Computed values

1. amorphous In-Ga mixed oxide with a molar In-to-Ga ratio of 1:2, O atom (of a hydroxyl; neighbours In at 2.22 Å (which has 6 O), In at 2.24 Å (7 O), In at 2.35 Å (6 O); H at 0.984 Å; 0.98 Å from the defect) at interstitial H (charge +1; as a hydroxyl; nearest metals Ga at 2.4 Å, In at 2.6 Å, In at 2.7 Å, In at 2.9 Å and Ga at 3.1 Å): HSE06 on r²SCAN geometries (remark: such values missed their lab check; a learned potential made the glass) ¹⁷O quadrupole coupling constant (C_Q) -5.33 MHz, quadrupolar asymmetry parameter ηQ 0.61
2. an extra Sc atom in hydrogenated amorphous silicon nitride (SiN:H) with 20% H, charge +3, Fermi level at mid-gap, mean over cells' lowest sites: HSE06 on r²SCAN geometries (remark: not checked against measurements; the glass is a bond-switching model) formation energy with μ_Sc set to the energy of an isolated Sc atom -3.14 eV
3. gas-phase ligand exchange Ga(CH3)3 + Si(CH3)3(N(CH3)2) → Ga(N(CH3)2)(CH3)2 + Si(CH3)4: ωB97X-D3(BJ) length of the reacting Ga–C bond in the first reactant 1.97 Å, Mayer bond order of the first reactant's reacting gallium–carbon bond 1.03, Hirshfeld partial charge on the Ga atom of the first reactant 0.52 e, Si–N bond length (reacting bond, second reactant) 1.74 Å, second-reactant Mayer bond order for the Si–N bond that undergoes reaction 1.07, Hirshfeld charge on Si in the second reactant 0.41 e
4. amorphous Ga-Zn mixed oxide with a molar Ga-to-Zn ratio of 1:5, O atom (neighbours Ga at 1.86 Å (which has 4 O), Zn at 1.96 Å (4 O), Zn at 2.04 Å (4 O), Zn at 2.05 Å (2 O); 2.43 Å from the defect) at an O vacancy with one H 2.6 Å away (charge -1; as H on metal; the missing O was bonded to 1 Ga and 2 Zn; the metals nearest to the vacant site are Zn at 1.4 Å, Zn at 1.5 Å, Zn at 1.8 Å, Ga at 2.5 Å and Zn at 2.9 Å): HSE06 on r²SCAN geometries (remark: such values missed their lab check; a learned potential made the glass; it may ionize in a larger cell; metals trap two of the electrons, and in HSE06 such forms are almost never as stable as charge +1) ¹⁷O quadrupole coupling constant (C_Q) -2.71 MHz, quadrupolar asymmetry parameter ηQ 0.44
5. NiAl [Pm-3m], randomly placed S atoms on Al sites, 6.1 per 100 lattice sites, or 12% of the Al sites: r²SCAN on PBEsol geometries (remark: many defects may have changed form on relaxing; not fully relaxed) approximate percentage of the projected density of states at EF on Ni atoms 88 %, approximate percentage of the projected density of states at EF on Al atoms 8 %, approximate percentage of the projected density of states at EF on S atoms 4 %
6. single HF molecule on freestanding single-layer h-BN with a 13-atom pore of the three rings around one B, its 9 edge atoms each terminated by one H, in the van der Waals well: HSE06-D3(BJ) on r²SCAN+rVV10 geometries computed Γ-point energy gap Eg in a supercell with 92 sheet atoms 5.68 eV
7. otherwise adsorbate-free Si(001)(2×1), band of the bend of SiH bonded to two Si and Sn (the lower in wavenumber of 2 such; one mode per cell) at the reacting site before the step H* + H* → H2(g) (at the two atoms of one dimer (Si-H and Sn-H)), 2.4 nm² supercell: rev-vdW-DF2 band position (harmonic approximation) 542 cm⁻¹
8. hydroxylated α-Al2O3(1-102) substrate with 4.1 × 10¹⁴ terminal and 4.1 × 10¹⁴ bridging OH groups per cm², surface Al atom (bonded to 5 O, and to S of the adsorbate; 1.5 Å below the adsorbate-free surface's top heavy atom) beside reacted EtSH (split into C2H5S (on Al) and H (on O)), θ = 0.82 nm⁻²: r²SCAN+rVV10 (remark: other products may be lower) shortest Al–O bond 1.79 Å, max. Al-O bond distance 2.06 Å, surface–adsorbate Al–S bond length 2.38 Å
9. amorphous Al2O3 on amorphous InGaZnO4, Al atom (bonded to 4 O at 1.75 to 1.99 Å; 3.8 Å from the defect's centre; 2.9 Å into the amorphous Al2O3 from the interface) at an O vacancy with added F (charge +1; 0.9 Å into the amorphous Al2O3 from the interface) in a stack: HSE06 ΔSCF (remark: atoms' shifts narrowly missed their lab check; one small model of the interface; includes a wider rearrangement of the stack; atoms move off their sites; the frozen core made Al's shifts 12% off in test molecules) Al 2p core-level shift with respect to the mean binding energy in the interior of a-Al2O3 without the defect 0.95 eV
10. monoclinic Hf0.5Zr0.5O2, space group P21/c, doped with gallium (12.5% of cation sites) and containing 3.12% compensating oxygen vacancies, in-plane lattice fixed to the polar phase's (111) plane at +2% biaxial strain, most stable orientation of this phase, one Hf14Zr14Ga4O62 special quasirandom structure: HSE06 on r²SCAN+rVV10 geometries (remark: not checked against measurements; the polar phase is strongly distorted) film energy relative to the polar orthorhombic phase (Pca2_1) film 10.1 meV per formula unit
11. clean Cu(111), C atom (bonded to N and 3 C; one of 2 alike) of intact adsorbed SiH2(NHtBu)2, θ = 0.67 nm⁻²: r²SCAN ΔSCF on r²SCAN+rVV10 geometries (remark: not checked against measurements) initial-state part of the C 1s shift (relative to C bonded to N and 3 C in gaseous SiH2(NHtBu)2, after adding the adsorbate-free surface's work function) 1.30 eV
12. initially clean Mo(100) with 5.1 F atoms added per nm², recoil ejection of F from the surface, 0.79 nm² slab at 0 K, outermost F with 2 bonds to substrate Mo, launched at 6.045 eV along the outward normal, single run: r²SCAN molecular dynamics (remark: the fragment may still share charge with the slab where its flight was stopped) mag. moment on the F (atomic spheres, 7.06 fs) 0.00 μB, mag. moment on the F (atomic spheres, 15.05 fs) 0.00 μB, mag. moment on the F (atomic spheres, 22.84 fs) 0.00 μB, mag. moment on the F (atomic spheres, 33.9 fs) 0.20 μB, mag. moment on the F (atomic spheres, 46.8 fs) 0.35 μB
13. a-InGaZnO (In:Ga:Zn = 4:1:1), Ga atom (bonded to 4 O; 3.20 Å from the defect) at an O vacancy holding one H (charge +1; as H on metal; the missing O was bonded to 2 In, 1 Ga and 1 Zn; nearest metals Ga at 1.6 Å, Zn at 2.1 Å, In at 2.4 Å, In at 2.5 Å and Ga at 3.2 Å): DFT-r2SCAN (remark: such values missed their lab check; a learned potential made the glass) ⁷¹Ga C_Q 17.4 MHz, quadrupolar asymmetry parameter ηQ 0.19
14. the reaction Si2H6* → 2 SiH3* on Ni/Si-terminated NiSi(111) precovered with 1.3 iPr-amd per nm², 1.54 nm² cell, iPr-amd: N,N'-diisopropylacetamidinate: harmonic transition-state theory on r²SCAN+rVV10//rev-vdW-DF2 (remark: the same calculation in rev-vdW-DF2 missed its lab check on clean surfaces' barriers; any barrier to entering the layer is left out) log10 γ (reaction probability per gas-phase collision with the surface, no blocking by the layer, 300 °C) -4.1
15. Al [Fm-3m], randomly placed Pt atoms on Al sites, 12.0 per 100 lattice sites: LDA on PBEsol geometries N(EF) 0.36 states/(eV atom)
16. single Mg adatom supported on a MoSe2 monolayer sheet: rev-vdW-DF2 (remark: the same calculation in r2SCAN+rVV10 missed its lab check on metal adatoms) ΔE_ads from the free atom (negative = exothermic) -0.360 eV
17. the reaction WF6* + SiH3* → WF5* + SiH3F* on W(110): RPBE//rev-vdW-DF2 (remark: this method puts whole depositions too far uphill; an adsorbed state has a lower form, perhaps behind a barrier) reaction energy at infinite separation of the adsorbed species -1.92 eV
18. β-Si3N4(0001) with a mixed termination of 6.0 NH2 nm⁻² and 6.0 NH nm⁻², etch step (*N)2(*NH)Si(CF3) + HF(g) → (*N)2(*NH)SiF + CHF3(g) (HF replacing CF3), 1.50 nm² supercell: rev-vdW-DF2//r²SCAN+rVV10 (remark: r2SCAN+rVV10 missed its lab check on barriers; a higher saddle may lie on the way; a lower path may exist) E_act (adsorbed reactants → TS) 2.48 eV, ΔE‡ measured from the separated reactants 1.79 eV, activation energy of the reverse reaction starting from the adsorbed products 3.72 eV
19. AlN, Zr–Be defect pair (Zr_Al–Be_Al), charge +1, spin 1/2, about C1 symmetry, nucleus: Al with 4 N at 1.87 to 1.90 Å, 1.89 Å from the atom with the most spin, the higher in isotropic coupling's size of 2 such: r²SCAN on HSE06 geometries (remark: the isotropic part lacks core polarization) ²⁷Al Fermi contact coupling A_iso -27.7 MHz, axial part b of the aluminum-27 hyperfine interaction (A∥ = A_iso + 2b) 0.79 MHz
20. CHCHCHC adsorbed on Al-terminated Ni2Al3(10-11): rev-vdW-DF2 (remark: this method missed its lab check) E_f (vs. CH4(g), H2(g)) 3.77 eV
21. α-quartz SiO2(0001) with 9.7 geminal silanols per nm², after 9.7 exchanges per nm² of OH for F, one impact of a neutral 50 eV Ar atom, incident along the normal, on a line that passes 1.19 Å from F 1.3 Å above the top and 1.39 Å from Si at the top, slab at 0 K, at the moment of the greatest force on the projectile: r²SCAN molecular dynamics (remark: one trajectory, not a mean) force acting on the projectile 33.7 eV/Å, projectile–Si nearest-neighbor distance 1.60 Å, vertical distance of the projectile below the host's top atom (negative above it) 0.32 Å, kinetic energy carried by the projectile 6.97 eV
22. amorphous In-Ga-Zn oxide (In:Ga:Zn = 4:2:3), O atom (bonded to 1 In, 2 Ga and 1 Zn; 3.40 Å from the defect) at an O vacancy holding one H (charge -1; as H on metal; the missing O was bonded to 2 In and 1 Ga; nearest metals In at 1.8 Å, In at 1.8 Å, Ga at 2.1 Å, In at 3.1 Å and Ga at 3.2 Å): LAK on r²SCAN geometries (remark: such values missed their lab check; a learned potential made the glass; it may ionize in a larger cell; metals trap two of the electrons, and in HSE06 such forms are almost never as stable as charge +1) ¹⁷O quadrupole coupling constant (C_Q) 2.01 MHz
23. tetragonal (P42/nmc) Hf0.75Zr0.25O2 with Ba on 6.25% of the cation sites and compensating vacancies on 3.12% of the O sites, stress-free, one quasi-random Hf23Zr7Ba2O62 cell: r²SCAN+rVV10 (remark: not checked against measurements; the tetragonal cell is distorted, and is tetragonal only on average) bulk modulus (Voigt–Reuss–Hill average) 205 GPa, G_VRH 78 GPa
24. amorphous SiCN:H with a hydrogen content of 21 at.% (simulation cell Si46N32C26H28), reaction Si-N + H2 → Si-H + H-N of one molecule with one Si-N bond, at one 1.94 Å bond picked for a low transition state, with the attacked Si bonded to 2 N and 2 C, and the leaving N to 3 Si at angles of 103° and 144° to the bond, in the product: r²SCAN+rVV10 (remark: the glass is a bond-switching model) separation between the Si under attack and the departing N 3.06 Å, distance of the molecule's attacking hydrogen atom from the attacked silicon atom 1.45 Å, interatomic distance between the reacting molecule's attacking H and the migrating H 2.04 Å, interatomic distance between the departing N and the migrating H 1.02 Å